First-principles data

amorphous Mg2Y2O5 on GaN by dielectric-dependent PBE0 (remark: a learned potential made the glass) → theoretical forbidden gap width of the dielectric 5.671 eV
Sb(0001) on PbO(001) (litharge structure) by r2SCAN+rVV10 (remark: this method failed a lab check: a work of adhesion's change between two substrates) → interfacial work of separation 0.34 J m⁻², effective work of adhesion min(W<sub>sep</sub>, 2γ_metal) 0.34 J m⁻²
hexagonal SrAg<sub>5</sub>(0001)/trigonal La<sub>2</sub>O<sub>3</sub>(0001) Schottky contact by r2SCAN+rVV10 with HSE06 band edges (remark: this method failed a lab check: a barrier's change between two metals on one substrate) → n-type Schottky barrier 1.72 eV, p-type Schottky barrier 3.55 eV
amorphous Ta2O5 on monolayer MoTe2 by dielectric-dependent PBE0 (remark: a learned potential made the glass; this method failed its lab check) → theoretical forbidden gap width of the dielectric 5.679 eV